Computed values

orthorhombic GeSiO$_{4}$ (space group Cmmm), +1.5% [100] uniaxial strain, lateral dimensions fixed by PBE0@PBE => theoretical bandgap energy 5.6 eV
cuprite (Cu$_{2}$O) by HSE06+D3(BJ) => theoretical bandgap energy 2.1 eV [expt.: band gap = 2.17 eV]
monoclinic GeSi$_{4}$C$_{5}$ (space group Cm) by HSE06@PBE => theoretical bandgap energy 2.3 eV
rhombohedral BiSbTe$_{3}$ (space group R3m) by r²SCAN+D4 => theoretical bandgap energy 0.5 eV
H$_{4}$K$_{4}$NiPt (space group P4/mmm, no. 123) by DFT (PBEsol) (remark: doubtful: the gap is so narrow that the bands may be crossed or inverted) => theoretical bandgap energy 0.0 eV
TaSbO5 (space group P2/m) by HSE06@PBE => theoretical bandgap energy 2.7 eV
B5N2P3 (space group Imm2), +1% biaxial strain in the (010) plane by HSE06@PBE => theoretical bandgap energy 1.5 eV
orthorhombic Si$_{2}$CN$_{4}$ (space group Aea2), -1.2% (001) biaxial strain by HSE06@PBE => theoretical bandgap energy 5.8 eV
In$_{3}$Al$_{2}$GaSe$_{6}$, two-dimensional crystal, biaxial in-plane strain ε = +2.25% by PBE0@PBE => theoretical bandgap energy 3.0 eV
rhombohedral MgInAlO$_{4}$ (space group R3m), uniaxial strain ε = -2.4% along [0001] by DFT-LDA => theoretical bandgap energy 2.7 eV
Mg7MnAs4 (space group P-42m) by r²SCAN+rVV10 => theoretical bandgap energy 0.0 eV
hexagonal SnGe$_{3}$ (space group P-6m2), -1% (0001) biaxial strain by r2SCAN meta-GGA => theoretical bandgap energy 0.0 eV
HfTiV2O8 (space group Cmm2), +1.2% uniaxial strain along [100] by DFT (PBE) => theoretical bandgap energy 0.0 eV
tetragonal InAlBi$_{2}$ (space group P-4m2), +1.6% (001) biaxial strain by rSCAN => theoretical bandgap energy 0.0 eV
monoclinic In$_{3}$AlN$_{4}$ (space group C2/m), uniaxial strain ε = +1% along [001] by HSE06@PBE => theoretical bandgap energy 1.6 eV
Cd2TiO4 (space group Pbam) by HSE06 hybrid DFT => theoretical bandgap energy 2.9 eV